At the r²SCAN level, the (110) surface of Sc5S2 (C2/c) (11.0 Å film) shows a surface energy per unit area of 1.37 J/m².
At the r2SCAN+rVV10 level, monoclinic Cr2MnZnF8 (100) (C2/m, monoclinic) (3.4 Å film) (remark: not the ground state; doubtful: it includes the strain energy of another functional's geometry) shows a surface energy per unit area of 0.77 J/m².
At the MS1 level, the (10-11) surface of Mn3Fe (P63/mmc) (11.5 Å film) (remark: doubtful: it includes the strain energy of another functional's geometry) shows a surface energy per unit area of 3.49 J/m².
At the GGA-PBEsol level, the (110) surface of MgTiAuAg (F-43m) (6.8 Å film) shows a surface energy per unit area of 1.40 J/m².
At the optB88-vdW level, tetragonal NbRu5Si4 (110) (P4/mmm, tetragonal) (4.1 Å film) (remark: doubtful: it includes the strain energy of another functional's geometry) shows a surface energy per unit area of 2.03 J/m².
According to GGA-PBEsol, orthorhombic ordered CdSe0.2Te0.8 (100) (Imm2, orthorhombic) (9.1 Å film) has a surface energy per unit area of 0.27 J/m².
According to GGA-PBEsol, the (110) surface of CrFe5Al4 (P4/mmm) (8.0 Å film) (remark: doubtful) has a surface energy per unit area of 2.46 J/m².
At the GGA-PBEsol level, tetragonal CaPb (110) (P4/mmm, tetragonal) (10.1 Å film) shows a surface energy per unit area of 0.54 J/m².
At the GGA-PBEsol level, the (100) surface of Sc2CoSi2 (P4/mbm) (12.2 Å film) shows a surface energy per unit area of 1.95 J/m².
At the r²SCAN level, orthorhombic Sc3Si (001) (Pnma, orthorhombic) (8.4 Å film) shows a surface energy per unit area of 1.44 J/m².
At the DFT-LDA level, tetragonal PdZn3 (100) (I4/mmm, tetragonal) (9.2 Å film) (remark: doubtful: it includes the strain energy of another functional's geometry) shows a surface energy per unit area of 1.63 J/m².
According to DFT-LDA, the (010) surface of NaC (Immm) (13.5 Å film) (remark: doubtful: it includes the strain energy of another functional's geometry) has a surface energy per unit area of 0.63 J/m².
At the r²SCAN level, orthorhombic V2Ni3 (001) (Cmcm, orthorhombic) (8.2 Å film) shows a surface energy per unit area of 2.44 J/m².
At the PET-OMat-S (machine-learned potential) level, tetragonal Hf2IrCo2 (100) (P4/mbm, tetragonal) (9.9 Å film) shows a surface energy per unit area of 2.01 J/m².
At the DFT-LDA level, the (100) surface of Rb3AuSn4 (Pmmn) (10.6 Å film) (remark: doubtful: it includes the strain energy of another functional's geometry) shows a surface energy per unit area of 0.36 J/m².
According to rMS-RPBEl, orthorhombic PbFe2SnO6 (110) (Pmn2_1, orthorhombic) (8.9 Å film) (remark: not the ground state; doubtful: it includes the strain energy of another functional's geometry) has a surface energy per unit area of 0.22 J/m².
According to GGA-PBEsol, orthorhombic Tl2HgSe2 (010) (Pbam, orthorhombic) (17.1 Å film) has a surface energy per unit area of 0.28 J/m².
At the MACE-MPA-0 (machine-learned potential) level, tetragonal ordered Hf0.8Ti0.2C (100) (I4/m, tetragonal) (10.8 Å film) shows a surface energy per unit area of 2.61 J/m².
According to DFT-LDA, rhombohedral KScS2 (11-20) (R-3m, rhombohedral) (7.6 Å film) (remark: doubtful: it includes the strain energy of another functional's geometry) has a surface energy per unit area of 0.73 J/m².
According to PET-OMAD-S (machine-learned potential), trigonal Rh2In3 (0001) (P-3m1, trigonal) (10.9 Å film) has a surface energy per unit area of 1.10 J/m².
At the r²SCAN level, monoclinic HfNb3C2N2 (010) (Cm, monoclinic) (7.7 Å film) shows a surface energy per unit area of 3.04 J/m².
At the GGA-PBEsol level, orthorhombic Ti3Rh (001) (Cmcm, orthorhombic) (4.4 Å film) shows a surface energy per unit area of 2.16 J/m².
At the HSE level, monoclinic SrAuSbTe3 (010) (P2_1/m, monoclinic) (8.8 Å film) shows a surface energy per unit area of 0.23 J/m².
At the SevenNet-l3i5 (machine-learned potential) level, tetragonal ZrTi4Co (110) (P4/mmm, tetragonal) (4.2 Å film) shows a surface energy per unit area of 1.25 J/m².